DFT results

monoclinic gallia, Ga vacancy defect complexed with S at the O position (Vac_Ga–S_O), 4 O around the Ga site (mean 1.84 Å) and 3 Ga around the O site (mean 1.87 Å), M = 1 μ_B for charge 0, 0 μ_B for charge -1 | HSE06 + one-dimensional multiphonon theory (remark: the same atoms are lower as another defect; such values missed their lab check badly, and real capture can be far faster) | electron capture cross section by direct multiphonon emission at 300 K for the defect in charge state 0 1.9e-16 cm² | electron capture cross section by direct multiphonon emission at 150 K for the defect in charge state 0 3.3e-16 cm² | electron capture cross section by direct multiphonon emission at 450 K for the defect in charge state 0 1.4e-16 cm² | C_n (300 K, direct multiphonon capture, defect charge q = 0 before capture) 4.4e-09 cm³/s | local Arrhenius activation energy of the electron-capture cross-section σ_n at about 300 K, trap charge 0 before capture -0.02 eV
cubic yttrium(III) oxide, vanadium at the Y position, yttrium site having 6 oxygen neighbours, mean distance 2.28 Å, excess of spin-up over spin-down worth 1 μB at charge +1 and 2 μB at charge 0 | r²SCAN + one-dimensional multiphonon theory with HSE06 coupling (remark: a real capture probably passes through an excited state; from an extrapolated curve; other routes probably dominate; depends on where the coupling is taken; such values missed their lab check badly, and real capture can be far faster) | electron capture cross section by direct multiphonon emission at 300 K for the defect in charge state +1 1.6e-16 cm²
rutile stannic oxide, Y at the Sn position (Y_Sn), M_tot = 2 μ_B at q = +1, M_tot = 1 μ_B at q = 0 | DD-r²SCAN + one-dimensional multiphonon theory with HSE06 coupling (remark: from an extrapolated curve; such values missed their lab check badly, and real capture can be far faster) | hole capture cross section by direct multiphonon emission at 300 K for the defect in charge state 0 1.1e-14 cm²
gallium(III) arsenide, Cu at the Ga position (Cu_Ga), M_tot = 1 μ_B at q = -1, M_tot = 0 μ_B at q = -2 | r²SCAN + one-dimensional multiphonon theory with HSE06 coupling (remark: other routes probably dominate; such values missed their lab check badly, and real capture can be far faster) | electron capture cross section by direct multiphonon emission at 300 K for the defect in charge state -1 4.4e-24 cm²
elemental silicon, substitutional Zn impurity complexed with a substitutional Ge impurity (Zn_Si–Ge_Si), M_tot = 2 μ_B at q = 0, M_tot = 1 μ_B at q = -1 | HISS + one-dimensional multiphonon theory with HSE06 coupling (remark: the spin is unsure; from an extrapolated curve; such values missed their lab check badly, and real capture can be far faster) | hole capture cross section by direct multiphonon emission at 300 K for the defect in charge state -1 5.2e-15 cm²
aluminium nitride, interstitial H complexed with Sc at the Al position (Hᵢ–Sc_Al), M_tot = 1 μ_B at q = 0, M_tot = 0 μ_B at q = -1 | r²SCAN + one-dimensional multiphonon theory with HSE06 coupling (remark: one charge is never the lowest (negative U); other routes probably dominate; such values missed their lab check badly, and real capture can be far faster) | hole capture cross section by direct multiphonon emission at 300 K for the defect in charge state -1 2.2e-16 cm²
cubic indium sesquioxide, Cd at the In position (Cd_In), indium site having 6 oxygen neighbours, mean distance 2.19 Å, excess of spin-up over spin-down worth 2 μB at charge +1 and 1 μB at charge 0 | HISS + one-dimensional multiphonon theory with HSE06 coupling (remark: the same atoms are lower as another defect; the carrier changes its orbital on the way; the host also self-traps holes; from an extrapolated curve; such values missed their lab check badly, and real capture can be far faster) | hole capture cross section by direct multiphonon emission at 300 K for the defect in charge state 0 7.9e-16 cm²
4H-carborundum (space group P6₃mc, No. 186), Mg at the Si position complexed with Be at the Si position (Mg_Si–Be_Si), on two quasi-cubic Si lattice sites, total spin moment 0 μB in the -2 charge state and 1 μB in the -3 charge state, a metastable rather than ground state in the -3 charge state | DD-r²SCAN + one-dimensional multiphonon theory with HSE06 coupling (remark: the spin is unsure; the pair isn't bound at some charges; from an extrapolated curve; other routes probably dominate; such values missed their lab check badly, and real capture can be far faster) | hole capture cross section by direct multiphonon emission at 300 K for the defect in charge state -3 3.6e-19 cm²